Simulation summary

| Formula | Symmetry | System | Functional | Remark | Result |
|---|---|---|---|---|---|
| a-GaZnO (Ga:Zn = 1:2) | - | O atom (bonded to 2 Ga and 2 Zn; 3.55 Å from the defect) at an O vacancy holding one H (charge +1; as H on metal; the missing O was bonded to 1 Ga and 3 Zn; nearest metals Ga at 1.8 Å, Zn at 1.9 Å, Zn at 2.4 Å, Zn at 3.0 Å and Zn at 3.2 Å) | HSE06 on r2SCAN geometries | such values missed their lab check; a learned potential made the glass | oxygen-17 quadrupolar coupling C_Q 3.79 MHz |
| In$_2$O$_3$ in the amorphous phase | - | In atom (bonded to 5 O; 2.48 Å from the defect) at interstitial H (charge -1; as a hydroxyl; nearest metals In at 2.5 Å, In at 2.5 Å, In at 2.6 Å, In at 2.8 Å and In at 2.8 Å) | DFT (r2SCAN) | not checked against measurements; a learned potential made the glass; it may ionize in a larger cell; metals trap two of the electrons, and in HSE06 such forms are almost never as stable as charge +1; includes a lasting rearrangement of the glass; without the cell's charged background, about 0.2 eV higher per unit of positive charge; with the core hole its sign may differ | initial-state indium 1s core-electron binding energy minus its mean value in the film without defects -0.15 eV; initial-state In 1s core-level binding energy shift relative to the same atom in the defect-free structure -0.30 eV |
| a regular C-C bond near the interface of SiO2 on the polar faces of 4H-SiC (model 4) | - | 1.1 Å into the 4H-SiC from interface 1, the Si face, (0001), of 4H-SiC against SiO2, total charge 0, reaction: C-C + H2 → C-H + H-C | RPBE + transition-state theory with a kT/h prefactor | one path at one site in one model; not checked against measurements | log10 of the ZPE-corrected forward rate constant in s⁻¹ at 125 °C -29.5; log10 of the ZPE-corrected forward rate constant in s⁻¹ at 400 °C -11.9; log10 k$_r$ (s⁻¹, ZPE-corrected, T = 125 °C) -26.8; log10 k$_r$ (s⁻¹, ZPE-corrected, T = 400 °C) -10.3 |
| Ta(NH2)I3 adsorbed on N-terminated ε-TaN(10-11) | - | - | rev-vdW-DF2 | this method missed its lab check; some starts fell apart, so it may be short-lived | formation energy taking Ta(s), HI(g), NH$_3$(g) and H$_2$(g) as the reference states -7.55 eV |
| silicon (space group Fd-3m) substitutionally doped with boron to 9.2×10²⁰ atoms/cm³ (1.85 atomic percent) | - | periodically doped with neutral impurities, r2SCAN cell parameters from before doping, excluding SOC | DFT (r2SCAN) | the same calculation in HSE06 missed its lab check | hole Drude effective mass 0.373 m0; unscreened plasma frequency 1.84 eV |
| niobium (Nb) | Im$\bar{3}$m, no. 229 | interstitial hydrogen, most favorable position, H 4-fold coordinated by Nb | DFT (r2SCAN) | - | net Bader charge of hydrogen -0.68 e; H Bader volume 4.4 Å³ |
| gas-phase dissociative ionization e⁻ + SnHEt2 → SnEt2 + H⁺ + 2 e⁻ | - | - | r2SCAN-D4//ωB97X-D3(BJ) | not checked against measurements | thermochemical onset at 0 K 15.70 eV |
| a single Si adatom on Ni(111) | - | - | RPBE | the same calculation in r2SCAN+rVV10 missed its lab check on barriers | E$_a$ for hopping along the fast-diffusion direction 0.110 eV |
| bare (0001) surface of α-Al$_2$O$_3$ | - | Si atom (in H8NSi3; bonded to 2 H and N, and to 3 O of the surface) of reacted trisilylamine (split into H8NSi3 (on Al and O) and H (on Al)), θ = 0.73 nm⁻² | r2SCAN on r2SCAN+rVV10 geometries | other products may be lower | ground-state QTAIM charge of Si 2.94 e; Bader charge on Si in the core-hole state, including the charge of the hole 2.41 e; adsorbate's uptake of Bader electrons in response to core ionisation (overstates the charge transfer) 0.50 |
| the gas-phase dissociative electron attachment e⁻ + MoO(OMe) → Mo(OMe)⁻ + O | - | - | B2GP-PLYP-D3(BJ)//ωB97X-D3(BJ) | not checked against measurements | thermochemical onset at 0 K 6.34 eV |
| −3.0% biaxially strained clean GaN(10$\bar{1}$0) | - | neutral O atom on N's site, surface cell area 1.24 nm² | HSE06-D3(BJ)//r2SCAN+rVV10 | r2SCAN+rVV10 missed its lab check; the dopant has lost some of that site's bonds; the reference has a trapped carrier, so it depends on that one's depth | segregation energy from the sixth atomic layer to the third atomic layer, negative if favourable -0.71 eV |
| reactant-side complex (gas-phase oxidative addition, RhCl(CO) + NH$_3$ → RhH(NH$_2$)Cl(CO)) | - | S = 1 | r2SCAN-D4//ωB97X-D3(BJ) | not checked against measurements | H$_{rel}$ (298 K, separated reactants as zero) -97.7 kJ mol⁻¹ |
| N interstitial at the coincidence-site interface between Si-terminated CoSi$_2$(111) and Ta-terminated WC-type TaN(0001) | - | one solute atom per 0.86 nm², with TaN strained -2.2% and -2.2% to fit a 7:12 surface-cell match at 10.9° rotation | DFT (r2SCAN) | this method missed its lab check; an idealized interface, with no sites tried inside the TaN; the conductor would break within itself first | solute-induced change in the work of separation per solute atom in the Rice-Wang model, solute on the TaN side after fracture (negative = embrittling) -1.78 eV; change in Griffith work of interfacial separation due to the solute, per unit area, solute on the TaN free surface after cleavage -0.33 J/m2 |
| free-standing (100) slab of polar orthorhombic (Pca21) ZrO$_2$ with 6 cation layers | - | polar c axis, coverage of 2 NH$_3$ per 26 Å² on each face | HSE06 on r2SCAN+rVV10 geometries | not checked against measurements | surface energy (mean of both faces, relative to the crystal and free NH3 at 0 K) 0.56 J/m2; E − E$_{ref}$ (ref.: bulk monoclinic P21/c with isolated NH$_3$ at 0 K) 212.8 meV per cation; E(parent bulk) − E(monoclinic P21/c bulk) 62.7 meV per cation; adsorption energy per NH$_3$ relative to the bare film (negative if favorable) -0.653 eV |
| gas-phase dissociative ionization e⁻ + GeH2Me → GeH2 + CH3⁺ + 2 e⁻ | - | - | B2GP-PLYP-D3(BJ)//ωB97X-D3(BJ) | not checked against measurements | thermochemical onset at 0 K 11.93 eV |
| an O vacancy near the interface of amorphous SiO2 on amorphous InGaZnO4 | - | 3.0 Å into the amorphous SiO2 from interface 2, at a site bonded to 2 Si | HISS | one site in one model; a metastable level in HSE06; the same calculation in HSE06 missed its lab check | (+1/0) charge transition level above the a-InGaZnO$_4$ VBM 3.16 eV |
| gas-phase electron-impact dissociative ionization CClBrI + e⁻ → I⁺ + CClBr + 2e⁻ | - | - | ωB97M-V//ωB97X-D3(BJ) | not checked against measurements | thermochemical onset at 0 K 11.90 eV |
| *PH$_3$ → *PH$_2$ + *H on the Al/Ir-terminated IrAl(110) facet | - | - | harmonic transition-state theory on rev-vdW-DF2 | this method missed its lab check on barriers | decadic logarithm of the forward rate coefficient in s⁻¹ at 200 °C 8.9; decadic logarithm of the forward rate coefficient in s⁻¹ at 300 °C 9.4; decadic logarithm of the forward rate coefficient in s⁻¹ at 400 °C 9.8; log10 of the backward rate constant in site⁻¹ s⁻¹ at 300 °C and unit coverages 2.3; log10 of the reactive sticking probability at 300 °C 0.0 |
| reaction Zr(N(CH3)2)2* → Zr(N(CH3)2)* + N(CH3)2* on Si-terminated ZrSi2(021) (axes c < a < b) | - | - | optB88-vdW//rev-vdW-DF2 | the same calculation in rev-vdW-DF2 missed its lab check | intrinsic activation energy of the surface step, from the adsorbed reactant 0.85 eV |
| BHF(ads) → BF(ads) + H(ads) on the Pt(111) surface | - | - | rev-vdW-DF2 | not checked against measurements | energy of reaction with all species adsorbed separately -1.42 eV |
| non-crystalline Ta$_2$O$_5$ with 4.7 surface OH groups per square nanometer | - | reaction C4H9S* + H2 → BuSH + H* at a full inhibitor layer of butanethiol (bound by BuSH + OH* → C4H9S* + H2O; 3.1 per nm²), 1.27 nm² periodic slab, gas held at 10 Pa | transition-state theory on HSE06-D3(BJ)//r2SCAN+rVV10 | r2SCAN+rVV10 missed its lab check on layers' densities and losses; one patch of a glass that a learned potential made; the slab has a lower form | activation energy for reaction out of the adsorbed state from the Arrhenius equation at 250 °C 1.17 eV; lg(k/s⁻¹) for the reaction starting from the adsorbed state, 250 °C -0.3; log k$_b$ (base 10, backward reaction, s⁻¹) at 250 °C 8.7; activation energy from the local Arrhenius slope for gaseous product desorption at 250 °C 0.77 eV; log10 of the rate coefficient for desorption of the gaseous product in s⁻¹ at 250 °C 10.5; log10 γ (γ = reaction probability per collision) at 250 °C -14.3 |
| diamond (carbon) | - | substitutional silicon dopant, zero net charge | DFT (r2SCAN) | - | direction-independent on-site spring constant k of silicon 52.1 eV/Å² |
| β-silicon nitride | P6$_3$/m, no. 176 | antisite nitrogen on the silicon sublattice, spin magnetic moments of 1 and 0 μB in charge states 0 and -1, respectively, metastable in charge state -1 | DD-r2SCAN | - | transition level ε(0/-) measured from the VBM 2.88 eV; transition level ε(0/-) measured down from the CBM 4.07 eV |
| the gas-phase reaction MoCl5 + H2O → MoCl4(OH) + HCl | - | - | CCSD(T)//PBE0-D3(BJ) | not checked against measurements | molar enthalpy of reaction, Δ_rH_m, at 298 K -4.4 kJ mol⁻¹ |
| the gas-phase dissociative ionization e⁻ + Sn(allyl)2 → Sn(allyl) + allyl⁺ + 2 e⁻ | - | - | PBE0-D3(BJ)//ωB97X-D3(BJ) | not checked against measurements | thermochemical onset at 0 K 9.90 eV |
| α-quartz silica | P3$_2$21, no. 154 | substitutional aluminum on the silicon site neighboring interstitial fluorine, charge -1, spin 1/2, about C1 symmetry, nucleus: O with 1 Si at 1.70 Å and 1 Al at 1.83 Å, with the most spin | PBEsol on HSE06 geometries | - | ¹⁷O A$_{iso}$ -23.5 MHz; axial component of the ¹⁷O hyperfine tensor, (A∥ − A$_{iso}$)/2 -100 MHz; quadrupolar coupling constant χ of oxygen-17 -8.75 MHz; net unpaired spin inside the atomic Voronoi polyhedron 0.631 electrons |
| pristine Mo(110) | - | reaction Mo(CO)6 → Mo(CO)5* + CO* at a full inhibitor layer of trimethoxy(propyl)silane (bound by Si(nPr)(OMe)3 → SiC5H13O2* + CH2O* + ½ H2; 2.0 per nm²), less one molecule per cell,, 1.54 nm² surface unit cell | rev-vdW-DF2//r2SCAN+rVV10 | not checked against measurements; the inhibitors move aside, over an unknown barrier | ΔE$_r$ for forming the adsorbed products from the non-interacting reactants -5.33 eV |
| a-In–Ga–Zn–O with cation ratio In:Ga:Zn = 5:1:3 | - | O atom (bonded to 3 In and 1 Zn; 3.48 Å from the defect) at an O vacancy (charge 0; the missing O was bonded to 2 In and 1 Zn; nearest metals In at 1.4 Å, In at 2.1 Å, Zn at 2.2 Å, In at 3.2 Å and Zn at 3.3 Å) | HSE06 on r2SCAN geometries | such values missed their lab check; a learned potential made the glass | oxygen-17 quadrupolar coupling C_Q -1.09 MHz |
| gaseous RuF2Cl2 | - | name: dichlorodifluororuthenium | r2SCAN-D4//ωB97X-D3(BJ) | not checked against measurements; a ground state's spin is unsure | VIE 9.88 eV; adiabatic ionisation potential (AIP) 9.85 eV; EA_vert 2.96 eV; AEA 4.33 eV |
| pristine C54 TiSi$_2$(001) | - | C atom (bonded to H, 2 C and Ru, and to Ti of the surface; C-C 1.44 Å, C-Ru 2.22 Å, C-surface Ti 2.52 Å) of intact adsorbed RuCp2, θ = 0.64 nm⁻² | PBEsol ΔSCF on r2SCAN+rVV10 geometries | not checked against measurements; the thin slab distorts; the surface is metastable, as it has a lower form; partly dissociated, with a bond stretched by over 18% | C 1s XPS chemical shift vs. C bonded to H, 2 C and Ru in RuCp2 vapor with the work function of the adsorbate-free surface added -1.15 eV |
| a-InZnO (In:Zn = 1:1) | - | O atom (bonded to 3 In and 1 Zn; 3.43 Å from the defect) at an O vacancy (charge +2; the missing O was bonded to 3 In and 2 Zn; nearest metals In at 2.0 Å, In at 2.4 Å, Zn at 2.5 Å, Zn at 2.7 Å and In at 2.7 Å) | DFT (r2SCAN) | such values missed their lab check; a learned potential made the glass; the sign means little, as η is near 1 | oxygen-17 quadrupolar coupling C_Q -1.52 MHz; quadrupolar asymmetry parameter η$_Q$ 0.93 |
| the aqueous equilibrium [BiCl(H2O)7]²⁺ + Cl⁻ ⇌ [BiCl2(H2O)6]⁺ + H2O | - | - | LC-ωPBE-D3(BJ)/SMD//B3LYP-D4 with no outer waters | the same calculation in ωB97M-V/SMD missed its lab check; the method's mean absolute error on like measurements is 8.8 log units | log10 K$_{assoc}$ at T = 25 °C 9.1 |